First-principles data

DD-PBE0 on HSE06 geometries predicts that Te on P's site next to a vacancy of Ga in zinc-blende GaP in F-43m (charge +1, spin 3/2, about C3v symmetry, nucleus: P with 4 Ga at 2.36 to 2.37 Å, 3.79 Å from the atom with the most spin, mean of 3 alike) (remark: the ground state is unsure) has a spin-up minus spin-down electron count in the atom's Voronoi cell of 0.050 electrons.
r2SCAN predicts that crystalline GaAlAs2 (P-4m2) with 6.8×10²⁰ cm⁻³ of Cd impurities at 6.25% Al-site occupancy (ordered alloy, neutral dopants in a periodic supercell, undoped r2SCAN lattice parameters, -42m site symmetry) (remark: not checked against measurements) has an average distance from Cd to its nearest neighbors of 2.581 Å, a displacement Δr of Cd relative to the host lattice site of 0.00 Å and an average nearest-neighbor distance of the replaced atom in the undoped crystal of 2.454 Å.
B3LYP-D4/C-PCM predicts that the third transition state in the aqueous cleavage of the Si-N bond of Si(NH2)(OH)2-NHSiH3 (a cluster model of silicon nitride) by HF2⁻ with NH4⁺ (3 further explicit waters, etchant at 1 mol/L, its parts already together, associative path; at this point: H transfer) has a length of the Si–N bond to the leaving group of 1.988 Å and an imag. freq. (abs. value) of 722 cm-1.
PBEsol gives tetragonal MoSi2(110) ∥ Ti(0001) coincidence interface with Al on an Mo site (A = 0.71 nm² per solute, coincidence lattice of 4:9 surface meshes, azimuthal rotation 0.1°, Ti strained by 2.8% and 2.5%) (remark: the same calculation in r2SCAN missed its lab check; an idealized interface, with no sites tried inside the Ti; the conductor would break within itself first) a Δ(2γ_int) per solute atom in the Rice-Wang model, solute on the Ti fracture surface (negative = embrittling) of 0.53 eV.